DFT results

Calculations on a bilayer of GaSe-type Ga2SSe (Se-Ga-Ga-S from the bottom) on ZrS2 sliding from AbC AccA to AbC BaaB stacking (stacking listed bottom to top, anions in uppercase, layers strained to a common in-plane lattice constant) with DFT (LDA) (remark: not checked against measurements) yield an a-axis lattice constant of 3.614 Å, a change in the electrostatic potential step (top vacuum minus bottom vacuum) of -117.8 mV, a switchable out-of-plane polarization P_2D (half the absolute change in dipole per area) of 0.522 pC/m, a sliding energy barrier per cell from AbC AccA stacking of 27.61 meV per unit cell, a sliding energy barrier per unit area out of AbC AccA stacking of 2.441 meV/Å^2 and a sliding barrier out of AbC BaaB stacking of 2.24 meV per unit cell.
Calculations on a bilayer of PtSSe (S-Pt-Se from the bottom) sliding from AbC AbC to AbC BcA stacking (site order: bottom to top, uppercase = anion) with optB86b-vdW (remark: not checked against measurements) yield a lattice constant a (taken from the isolated layer and kept fixed) of 3.625 Å, a change in the electrostatic potential step (top vacuum minus bottom vacuum) of 107.3 mV and a switchable out-of-plane polarization P_2D (half the absolute change in dipole per area) of 0.475 pC/m.
Calculations on 6-layer WSe2 with the layer registry AbA/BcB/CaC/BcB/CaC/BcB (site order: bottom to top, uppercase = anion) with r2SCAN+rVV10 yield a lattice constant a (taken from the isolated layer and kept fixed) of 3.303 Å, a potential step (top vacuum minus bottom vacuum) of -49.0 mV and an out-of-plane polarization P_2D (positive upward) of -0.434 pC/m.
With r2SCAN+rVV10, we obtain for a ZrSSe (Se-Zr-S from the bottom) on HfSe2 bilayer sliding from AbC AcB to AbC BaC stacking (stacking listed bottom to top, anions in uppercase, layers strained to a common in-plane lattice constant) (remark: not checked against measurements) an a-axis lattice constant of 3.741 Å, an equibiaxial strain in the HfSe2 layer of -0.20 %, an in-plane strain of the ZrSSe layer (Se-Zr-S from the bottom), biaxial of 0.21 %, a magnitude of the electrostatic potential drop across a lone ZrSSe layer on this lattice of 0.076 V, a change in the electrostatic potential step (top vacuum minus bottom vacuum) of -132.2 mV and a switchable out-of-plane polarization P_2D (half the absolute change in dipole per area) of 0.585 pC/m.
With DFT (LDA), we obtain for single-layer CuAlP2Se6 with the CuInP2S6 structure (P up, relaxed from a polar starting geometry) (remark: not checked against measurements; another form is lower than the polar one) an a-axis lattice constant of 6.194 Å, a thickness between the outermost atomic planes of 3.34 Å, an out-of-plane polarization P_2D (positive upward) of 3.99 pC/m and a step in the planar-averaged electrostatic potential, upper vacuum minus lower of 0.451 V.
Calculations on a parallel MgCl2-on-SnS2 bilayer undergoing a sliding-induced stacking transition from AbC AbC to AbC BcA (stacking listed bottom to top, anions in uppercase, layers strained to a common in-plane lattice constant) with rev-vdW-DF2 (remark: not checked against measurements) yield an a-axis lattice constant of 3.660 Å, a change in the electrostatic potential step (top vacuum minus bottom vacuum) of -26.7 mV, a switchable out-of-plane polarization P_2D (half the absolute change in dipole per area) of 0.118 pC/m and a theoretical interlayer shear strength, sliding out of AbC AbC stacking of 241 MPa.
With rev-vdW-DF2, we obtain for a parallel bilayer of boron phosphide sliding from Ab Bc to Ab Ca stacking (site order: bottom to top, uppercase = anion) (remark: not checked against measurements) a lattice constant a (taken from the isolated layer and kept fixed) of 3.210 Å, a change in the electrostatic potential step (top vacuum minus bottom vacuum) of -309.4 mV, a switchable out-of-plane polarization P_2D (half the absolute change in dipole per area) of 1.370 pC/m, a peak interlayer shear stress τ_max of 318 MPa, a 2D elastic tensor component C11 of one layer of 146.0 N/m and a 2D elastic tensor component C12 of one layer of 39.1 N/m.
Calculations on a bilayer of BiTeI (I-Bi-Te from the bottom) on BiTeI (Te-Bi-I from the bottom) sliding from AbC AcB to AbC BaC stacking (site order: bottom to top, uppercase = anion) with optB86b-vdW (remark: not checked against measurements) yield a lattice constant a (taken from the isolated layer and kept fixed) of 4.341 Å, a change in the electrostatic potential step (top vacuum minus bottom vacuum) of -11.4 mV, a switchable out-of-plane polarization P_2D (half the absolute change in dipole per area) of 0.051 pC/m, a 2D elastic tensor component C11 of one layer of 28.8 N/m and a 2D elastic tensor component C12 of one layer of 8.2 N/m.
With optB86b-vdW, we obtain for a bilayer of SnSSe (Se-Sn-S from the bottom) on GaSe sliding from AbbA BaC to AbbA CbA stacking (stacking listed bottom to top, anions in uppercase, layers strained to a common in-plane lattice constant) (remark: not checked against measurements) an a-axis lattice constant of 3.762 Å, a change in the electrostatic potential step (top vacuum minus bottom vacuum) of 25.0 mV and a switchable out-of-plane polarization P_2D (half the absolute change in dipole per area) of 0.111 pC/m.
Calculations on a 6-layer stack of BN in Ab Ca Bc Ca Ab Bc stacking (sites lettered from the bottom, anions in capitals) with optB86b-vdW (remark: not checked against measurements) yield a lattice constant a (taken from the isolated layer and kept fixed) of 2.510 Å, a potential step (top vacuum minus bottom vacuum) of 146.4 mV and an out-of-plane polarization P_2D (positive upward) of 1.296 pC/m.
With rev-vdW-DF2, we obtain for MoSSe bilayer on the AbA BcB-to-AbA CaC sliding path, upper layer S-Mo-Se and lower layer Se-Mo-S (bottom to top) (under 4 GPa of vertical compressive stress, atomic planes lettered upward, capitals mark anions) (remark: not checked against measurements) a lattice constant a (taken from the isolated layer and kept fixed) of 3.228 Å, a change in the electrostatic potential step (top vacuum minus bottom vacuum) of 253.5 mV, a switchable out-of-plane polarization P_2D (half the absolute change in dipole per area) of 1.122 pC/m, a 2D elastic tensor component C11 of one layer of 126.2 N/m and a 2D elastic tensor component C12 of one layer of 28.2 N/m.